formula & space group & system & method & remark & result \\
\hline
gaseous Ti(CH3CH(CH3)O)(CH3)Cl2 & - & - & ωB97X-D3(BJ) & - & magnitude of the dipole moment 3.40 D \\
β-Si3N4(0001) with 6.0 NH2 and 6.0 NH per nm² & - & band of the scissor of NH2 bonded to Si (the higher in wavenumber of 2 such; one mode per cell) at the reacting site after the step N-H* + N-Hf(NH2)3* → (N)2Hf(NH2)2* + NH3 (earlier: HfCl4 binds at N-H and loses Cl as HCl, then NH3 replaces the grafted group's Cl with NH2, releasing HCl (three times)), 1.5 nm² cell & r2SCAN+rVV10 & such values missed their lab check in r2SCAN+rVV10; the product may have lower forms & harm. freq. 1614 1/cm; harmonic frequency of the deuterated isotopologue (D replacing H) 1199 1/cm \\
β-gallium(III) oxide & - & Zn–N defect pair (Zn$_\text{Ga}$–N$_\text{O}$), charge +3, spin 1/2, on the Ga site with 4 O at a mean 1.84 Å and the O site with 3 Ga at a mean 1.91 Å, about Cs symmetry, nucleus: Zn with 3 O at 1.85 to 1.92 Å, part of the defect, 2.35 Å from the atom with the most spin & DD-PBE0 on HSE06 geometries & the isotropic part lacks core polarization & isotropic hyperfine coupling constant of ⁶⁷Zn -7.05 MHz; Zn-67 anisotropic HFCC A$_{dip}$ (A∥ = A$_{iso}$ + 2A_dip) 2.70 MHz \\
the reaction Zr(CH3C(CH2)CH3)Cp2Cl* → ZrCp2Cl* + CH3C(CH2)CH3* on Al-terminated D023-ZrAl3(110) & - & - & r2SCAN+rVV10//rev-vdW-DF2 & the same calculation in rev-vdW-DF2 missed its lab check; no saddle was found on the path & maximum energy along the proposed reaction path, relative to the adsorbed reactant 0.23 eV \\
non-crystalline In–Ga–Zn oxide with [In]:[Ga]:[Zn] = 1:4:1 & - & O atom (bonded to 2 Ga and 2 Zn; 3.11 Å from the defect) at interstitial H (charge -1; as a hydroxyl; nearest metals Ga at 2.4 Å, Ga at 2.6 Å, Zn at 2.7 Å, Ga at 2.8 Å and In at 3.0 Å) & DFT (r2SCAN) & not checked against measurements; a learned potential made the glass; it may ionize in a larger cell; metals trap two of the electrons, and in HSE06 such forms are almost never as stable as charge +1; without the cell's charged background, about 0.2 eV higher per unit of positive charge; with the core hole its sign may differ & initial-state chemical shift of the O 1s binding energy from its mean in the defect-free film -0.14 eV; initial-state O 1s core-level binding energy shift relative to the same atom in the defect-free structure -0.22 eV \\
Ti2AlN & P63/mmc & Mg migration by the vacancy mechanism, on Al's site, paired with a vacancy of Al & RPBE on r2SCAN geometries & the same calculation in r2SCAN missed its lab check & E$_a$ for diffusion at constant c$_v$ 0.77 eV \\
ordered Hf$_{0.5}$Zr$_{0.5}$O$_2$ & Pc & Au dopant on a Hf site (Au$_\text{Hf}$), μ$_{tot}$(q = -4) = 1 μB, μ$_{tot}$(q = -5) = 0 μB, q = -4 in a metastable atomic configuration & DFT (r2SCAN) & one charge is never the lowest (negative U); it has rearranged away from the named sites; an unsure charge correction & offset ΔQ of the potential energy curve minima for charge states -4 and -5 4.02 amu^½ Å; maximum ionic displacement between the -4 and -5 charge states 0.24 Å \\
amorphous InGaZnO$_4$ with no surface termination & - & one impact of a neutral 35 eV Ar atom, normally incident, offset 0.1 Å from the centre of the widest interatomic gap at the top, straight-line path 1.13 Å from the O 1.8 Å below the top and 1.83 Å from the Zn 2.4 Å below the top, T$_s$ = 0 K, depth positive into the host from its highest atom, negative above & r2SCAN molecular dynamics & one trajectory, not a mean; a learned potential made the glass & distance from the projectile to the nearest atom at 1 fs 3.31 Å; distance from the projectile to the nearest atom at 6 fs 2.71 Å; distance from the projectile to the nearest atom at 11 fs 2.15 Å; distance from the projectile to the nearest atom at 16.3 fs 1.74 Å; distance from the projectile to the nearest atom at 22.1 fs 1.77 Å; distance from the projectile to the nearest atom at 28.5 fs 1.76 Å \\